DFT results

When Sc6In3PN2 (C2/m) is calculated with HSE06, the mean atomic volume is 18.6 Å3/atom.
We ran r2SCAN on Al₅B₂P₂As₅ (R3m, No. 160) and found that its mean atomic volume is 19.6 Å3/atom.
When GaSeF (C2/m, No. 12) is calculated with rVV10, the mean atomic volume is 19.8 Å3/atom.
We ran r2SCAN on HfPt₂In (P4/mmm, No. 123) and found that its mean atomic volume is 18.3 Å3/atom.
When Ti₆Al₂C (Fm-3m, No. 225) is calculated with MACE-MPA-0 (machine-learned potential), the mean atomic volume is 15.3 Å3/atom.
We ran PBEsol on SrMgGa₂ (Fm-3m, No. 225) and found that its mean atomic volume is 22.8 Å3/atom.
When Nb₂VCN₂ (Cm, No. 8) is calculated with r2SCAN, the mean atomic volume is 10.3 Å3/atom.
When ZnSc₂InN (P4/mmm, No. 123) is calculated with N12, the mean atomic volume is 16.3 Å3/atom.
When Ga3NSb2 (F222) is calculated with LDA, the mean atomic volume is 21.3 Å3/atom.
We ran HSE12s on EuIrGe2 (R-3m) (remark: doubtful: it relaxed to a cell whose proportions differ from the given one's by over 8%) and found that its mean atomic volume is 20.7 Å3/atom.
When ordered CsVTe₀.₅S₀.₅Se₂ (P1, No. 1) is calculated with LDA, the mean atomic volume is 28.7 Å3/atom.
When GeTe₂ (P2₁/c, No. 14) (at 3 GPa) is calculated with HSE06+D3(BJ), the mean atomic volume is 27.2 Å3/atom.
When YNi2SiP (Fmm2) is calculated with r2SCAN, the mean atomic volume is 14.3 Å3/atom.
When Rb2NaP (P63/mmc) (+1.5% biaxial strain in the (0001) plane) is calculated with r2SCAN, the mean atomic volume is 34.5 Å3/atom.
When AuMgCu₂ (P4/mmm, No. 123) is calculated with OFR2, the mean atomic volume is 14.1 Å3/atom.
We ran PBEsol on ordered KNa₀.₅Li₀.₅S₀.₅Se₀.₅ (Pmm2, No. 25) (+1% biaxial strain in the (100) plane) and found that its mean atomic volume is 25.1 Å3/atom.